First-principles data

HSEsol predicts that GeTe4Zn2 in I-4, no. 82 has a heat of formation of -0.3 eV per atom.
DFT (PBE) gives AlN3Ti4 in P6_3/mmc, no. 194 a crystal density of 4.75 g/cm^3, a decomposition energy ΔE_d (compound minus competing phases) of -24 meV/atom, a cohesive energy (E_coh) of 6.52 eV per atom and an electronic DOS g(E_F) of 0.16 per eV per atom. Experiment gives it a density of 4.7 g/cm³ (413 MAX phase).
rev-vdW-DF2 predicts that KAsSeS in Cc has a crystal density of 3.17 g/cm^3 and a decomposition energy ΔE_d (compound minus competing phases) of 2 meV/atom.
r2SCAN meta-GGA predicts that Eu2HOBr in Cmme has a max. atomic moment of 6.60 μB, a saturation magnetisation μ_0M_s of 1.56 T, a magnitude of the spin polarisation P at the Fermi energy of 100 % and an E(lowest non-FM order) − E(FM) of 10 meV per magnetic atom.
r2SCAN meta-GGA predicts that CsC2N3 (caesium dicyanamide) in R3, no. 146 (treated as non-magnetic) has a crystal density of 3.52 g/cm^3 and a cohesive energy (E_coh) of 5.25 eV per atom.
HSE06 hybrid DFT gives Li4Mg2AlSi in P-4m2 a mean atomic volume of 17 Å³ per atom.
r2SCAN meta-GGA predicts that O5Sc2Ti in Cmcm, no. 63 has a magnetization M of 0.0 μB/atom.
DFT (PBE) predicts that Na3Se4Ta in I-43m, no. 217 has a heat of formation of -1.0 eV per atom.
DD-r2SCANH with spin-orbit coupling gives AgI (silver monoiodide) in P3m1, no. 156 a difference between the lowest direct and fundamental band gaps (E_dir − E_g) in DD-r2SCANH of 0.00 eV.
HSE06 hybrid DFT gives LuMg2O6Ta in R3, no. 146 a heat of formation of -3.1 eV per atom.
r2SCAN meta-GGA gives CuAl2-type iron digermanide a heat of formation of 0.1 eV per atom.
r2SCAN+U gives F6FeOSb in C2, no. 5 a magnetization M of 0.0 μB/atom.